When NaRhTe2 [R3m, No. 160] is calculated with HSE06, the heat of formation is -0.77 eV atom⁻¹.